First-principles data

| Formula | Symmetry | System | Theory | Remark | Conduction-band effective mass [m_e] |
|---|---|---|---|---|---|
| TaSbV2O10 | P4 | - | PBEsol | - | 1.16 |
| SnZrGe₂O₈ | Pmm2 | - | PBEsol | - | 0.23 |
| SnCSi₂O₈ | C2 | +3% equibiaxial strain in (010) | PBE+D3(BJ) | - | 0.72 |
| Pb₂ZrSnO₆ | Pmm2 | uniaxial [100] strain of +0.75% | PBE | - | 0.36 |
| Al₇P₃As₂Sb₂ | R3m | - | WC | - | 0.34 |
| CsGeI₂Br | C2 | - | LDA | doubtful | 0.18 |
| NaBiS₂ | R3̄m | +0.8% equibiaxial strain in (0001) | LDA | - | 0.22 |
| GaAlN2 | Cm | - | LDA | - | 0.26 |
| ScAl₂N₃ | Cm | - | PBEsol | - | 0.79 |
| MoWS₂Se₂ | P6̄m2 | +0.75% equibiaxial strain in (0001) | GFN1-xTB (tight binding) | - | 0.57 |
| GeSi5N8 | I-4 | +2% biaxial strain in the (110) plane, other dimensions held | GFN1-xTB (tight binding) | - | 0.84 |
| InGaN₂ | P3m1 | uniaxial [11̄00] strain of -1.5% | PBEsol | doubtful: the gap is so narrow that the bands may be inverted | 0.05 |